WRu₆Si₅ (No. 65) / PET-OMat-S (machine-learned potential) (remark: without LO-TO splitting) / highest phonon wavenumber at q = 0 (without LO–TO splitting): 396 1/cm
ZrTe2 (P-3m1) / r2SCAN (remark: without LO-TO splitting) / highest phonon wavenumber at q = 0 (without LO–TO splitting): 211 1/cm